compound & system & functional & remark & 0 K thermochemical limit for the reaction [eV] \\
\hline
the gas-phase ion-pair formation e⁻ + ZnEt(OEt) → ZnEt⁺ + OEt⁻ + e⁻ & - & PBE0-D3(BJ)//ωB97X-D3(BJ) & not checked against measurements & 8.97 \\
gas-phase EI fragmentation pathway GeF$_{4}$(PH$_{3}$) + e⁻ → GeF$_{3}$(PH$_{3}$) + F⁺ + 2e⁻ & - & PBE0-D3(BJ)//ωB97X-D3(BJ) & not checked against measurements & 22.31 \\
the gas-phase dissociative electron attachment e⁻ + GaCl(NH3) → GaCl⁻ + NH3 & - & B2GP-PLYP-D3(BJ)//ωB97X-D3(BJ) & not checked against measurements & 0.22 \\
electron-induced heterolytic cleavage of gas-phase TaF into the Ta cation and the F anion & - & B2GP-PLYP-D3(BJ)//ωB97X-D3(BJ) & not checked against measurements; spin-contaminated; an atom's spin-orbit lowering may be too small & 10.14 \\
gas-phase EI fragmentation pathway TaO$_{2}$I + e⁻ → TaO$_{2}$ + I⁺ + 2e⁻ & - & ωB97M-V//ωB97X-D3(BJ) & not checked against measurements; includes a large, rough spin-orbit shift & 13.50 \\
gas-phase ion-pair process e⁻ + AlCl(NCO) → AlCl⁺ + NCO⁻ + e⁻ & - & r2SCAN-D4//ωB97X-D3(BJ) & not checked against measurements & 9.02 \\
gas-phase dissociative ionization e⁻ + SiCl3(OSiMe3) → SiCl3⁺ + OSiMe3 + 2 e⁻ & - & r2SCAN-D4//ωB97X-D3(BJ) & not checked against measurements & 13.52 \\
gas-phase ion-pair formation e⁻ + Hf(OMe)4(CO) → Hf(OMe)4⁻ + CO⁺ + e⁻ & - & B2GP-PLYP-D3(BJ)//ωB97X-D3(BJ) & not checked against measurements & 14.96 \\
the gas-phase ion-pair formation e⁻ + Me2C=CH2 → CH3CCH2⁺ + CH3⁻ + e⁻ & parent molecule: isobutene & r2SCAN-D4//ωB97X-D3(BJ) & not checked against measurements & 11.48 \\
dissociative electron attachment to gas-phase SeO$_{2}$F yielding SeOF⁻ + O & - & PBE0-D3(BJ)//ωB97X-D3(BJ) & not checked against measurements & 0.81 \\
gas-phase ion-pair formation e⁻ + Ni(CO)2(NCMe) → Ni(CO)2⁻ + MeCN⁺ + e⁻ & NCMe: acetonitrile & PBE0-D3(BJ)//ωB97X-D3(BJ) & not checked against measurements; the double hybrid and the other functionals disagree & 12.12 \\
gas-phase dissociative ionization e⁻ + ZnEt(NEtMe) → Zn(NEtMe)⁺ + C2H5 + 2 e⁻ & - & B2GP-PLYP-D3(BJ)//ωB97X-D3(BJ) & not checked against measurements & 10.11 \\
the gas-phase dissociative ionization e⁻ + Cu(NH2)2 → Cu(NH2) + NH2⁺ + 2 e⁻ & - & B2GP-PLYP-D3(BJ)//ωB97X-D3(BJ) & not checked against measurements; the double hybrid and the other functionals disagree & 12.98 \\
gas-phase dissociative electron attachment e⁻ + Hdmae → CH2NMe2⁻ + CH2OH & parent molecule: 2-dimethylaminoethanol & r2SCAN-D4//ωB97X-D3(BJ) & not checked against measurements & 3.43 \\
gas-phase dissociative electron attachment e⁻ + SnH2Et → SnH2⁻ + C2H5 & - & CCSD(T)//ωB97X-D3(BJ) & not checked against measurements & 0.38 \\
gas-phase ion-pair formation e⁻ + TeH(iPr) → TeH⁻ + iPr⁺ + e⁻ & - & B2GP-PLYP-D3(BJ)//ωB97X-D3(BJ) & not checked against measurements & 7.42 \\